Computed values

C-type Y<sub>2</sub>O<sub>3</sub>, germanium replacing yttrium paired with germanium replacing yttrium by DFT-r2SCAN -> binding energy (positive if they attract) (Ge_Y(+1) + Ge_Y(+1) → Ge_Y–Ge_Y(+2)) 0.42 eV, binding energy (positive if they attract) (Ge_Y(-1) + Ge_Y(+1) → Ge_Y–Ge_Y(0)) 1.08 eV, binding energy (positive if they attract) (Ge_Y(-1) + Ge_Y(-1) → Ge_Y–Ge_Y(-2)) 0.18 eV
Tl2Zr3OF12 [R-3m], (01-12) surface, ending in 2 F over Zr, F, TlF2 and 3 F, from the bulk band edges by DFT-r2SCAN -> electron affinity 3.43 eV
CaHfPt<sub>2</sub> intermetallic [P4/mmm], (001) surface, a half layer of Ca termination above Pt by DFT-r2SCAN -> work function 2.03 eV
gamma TiAl, neutral aluminum vacancy defect, μ_Al at the Al-rich limit by DFT-r2SCAN -> unrelaxed formation energy 2.92 eV, change of net moment 0.0 μB
Sr<sub>2</sub>IrO<sub>5</sub> (strontium iridium oxide) [Pnma], (100) surface, SrO<sub>2</sub> (out of SrIrO<sub>2</sub>) termination above O, Ir (out of SrIrO<sub>2</sub>) and O, from the bulk band edges by DFT-r2SCAN -> ionization potential 5.06 eV
GdNiSb<sub>2</sub> (gadolinium nickel antimonide) [P4/nmm], (101) surface, Sb termination above NiSb by DFT-r2SCAN -> surface energy 0.80 J/m2
Zn<sub>4</sub>MnTe<sub>5</sub> (zinc manganese telluride) [Cm], (010) surface, Zn<sub>4</sub>MnTe<sub>5</sub> termination above Zn<sub>4</sub>MnTe<sub>5</sub>, from the bulk band edges by r2SCAN+rVV10 -> electron affinity 3.52 eV
AgZnPS<sub>4</sub> [Pna2<sub>1</sub>], fluorine replacing sulfur, site at 0.17 0.95 0.85, multiplicity 4, Wyckoff letter a by r2SCAN with HSE06 band edges -> zero phonon line (electron capture at charge 0) 1.82 eV, relaxation energy (electron capture at charge 0) 0.86 eV, mean phonon energy (electron capture at charge 0) 36 meV, lower bound on the Huang Rhys factor (electron capture at charge 0) 24.0, classical barrier to nonradiative capture (electron capture at charge 0) 0.27 eV, emission peak if radiative (electron capture at charge 0) 0.96 eV
Cu<sub>2</sub>Al<sub>2</sub>Te<sub>3</sub>Se [C2], silicon replacing aluminum, growth conditions most conducive to defect formation by r2SCAN+rVV10 with HSE06 band edges -> formation energy with Fermi level at valence band top (charge +1) 0.11 eV, formation energy with Fermi level at valence band top (charge 0) 1.43 eV, formation energy with Fermi level at valence band top (charge -1) 2.75 eV, formation energy with Fermi level at valence band top (charge -2) 5.18 eV, formation energy with Fermi level at valence band top (charge -3) 7.28 eV
Cu<sub>4</sub>Si (copper silicide) [I4/m], (121) surface, Cu<sub>4</sub>Si termination above Cu<sub>4</sub>Si by DFT-r2SCAN -> work function 4.94 eV
TeSe3O [P1], N on O's site, site 1a at 0.33 0.8 0.02 by r2SCAN+rVV10 with HSE06 band edges (remark: further charges may be stable) -> unpaired electrons (charge 0) 1, unpaired electrons (charge -1) 0.00
NbPt<sub>2</sub> intermetallic [Immm], (011) surface, Pt termination above Nb by DFT-r2SCAN -> tensile surface stress averaged over directions 3.4 N/m
GaAs [F-43m], N migration by the vacancy mechanism, zinc-blende, on As's site, paired with a vacancy of As, charge -1 by DFT-HSE06 (remark: The lowest form's or the saddle's largest moves, in the smaller cell and then in HSE06, add up to over 0.8 Å, so HSE06's value is less sure) -> migration barrier (in all three dimensions) 2.14 eV, top of the highest hop in which the guest moves 2.13 eV
Sr4Se3S [P4/mmm], interstitial S by DFT-HSE06 -> transition level above valence band (+1/0) 0.06 eV, transition level below conduction band (+1/0) 3.04 eV, transition level above valence band (0/-2) 2.92 eV, transition level below conduction band (0/-2) 0.18 eV
NaCl-type PaN(110), a half layer of PaN termination above PaN by DFT-r2SCAN -> tensile surface stress averaged over directions 2.7 N/m
Sc<sub>2</sub>Rh<sub>5</sub>P<sub>2</sub> (scandium rhodium phosphide) [P4/mmm], (101) surface, Sc termination above P and, on the other side, P termination above 2 Rh by DFT-r2SCAN -> mean surface energy 2.21 J/m², mean tensile surface stress averaged over directions 1.9 N/m